Calculated properties

FeSi-type RhSn / r2SCAN / magnetization M 0.00 μB per atom